First-principles data

When a 2D form of ordered Mg0.5Cd0.5Br2 is calculated with SevenNet-l3i5 (machine-learned potential), the E_f is -1.28 eV per atom.
When the tantalum titanium sulfide TaTiS4 (space group P-6m2) is calculated with revPBE (remark: doubtful: it includes the strain energy of another functional's geometry), the E_f is -0.99 eV per atom.
We ran PBE+D3(BJ) on AlSn (space group P-6m2) and found that its E_f is 0.20 eV per atom.
When the yttrium indium nitride YIn2N3 (space group P-3m1) is calculated with PET-OMAD-S (machine-learned potential), the E_f is -0.53 eV per atom.
When the cadmium gallium carbide Cd3GaC (space group Pm-3m) is calculated with GGA-PBE, the E_f is 0.73 eV per atom.
We ran r²SCAN on fluorite-type LaH2 (space group Fm-3m) and found that its E_f is -0.74 eV per atom. Experiment gives LaH2 (Fm-3m) a formation enthalpy of -48.3 kcal/mol, or -0.698 eV/atom (298 K).
We ran vdW-DF on the gold copper mercury silicide AuCuHg2Si2 (space group F222) and found that its E_f is 0.32 eV per atom.
We ran LDA on ordered Al0.375Ga0.625N (space group Pmm2) (remark: doubtful: it includes the strain energy of another functional's geometry) and found that its E_f is -0.58 eV per atom.
When HfSn3S2Se6 (space group P3m1) is calculated with r²SCAN (remark: doubtful: it includes the strain energy of another functional's geometry), the E_f is -0.74 eV per atom.
When BiSbS3 (space group Immm) is calculated with PET-OMAD-S (machine-learned potential), the E_f is -0.08 eV per atom.
We ran SevenNet-l3i5 (machine-learned potential) on the calcium zinc oxide CaZnO2 (space group P-4m2) and found that its E_f is -2.08 eV per atom.
We ran PET-OMAD-S (machine-learned potential) on HfMoC (space group P3m1) and found that its E_f is -0.49 eV per atom.
When the indium gallium aluminum sulfide In3Ga4AlS8 (space group P3m1) is calculated with PBE+D3(BJ), the E_f is -0.67 eV per atom.
When B3P2N (space group Cmc21) is calculated with r²SCAN, the E_f is -0.37 eV per atom.
We ran GGA-PBE on the Mn-Fe-Ni compound Mn2Fe5Ni (space group Amm2) (remark: doubtful: it includes the strain energy of another functional's geometry) and found that its E_f is 0.13 eV per atom.
When the titanium cadmium aluminum carbide Ti4CdAlC2 (space group P-6m2) is calculated with r²SCAN (remark: doubtful: it includes the strain energy of another functional's geometry), the E_f is -0.74 eV per atom.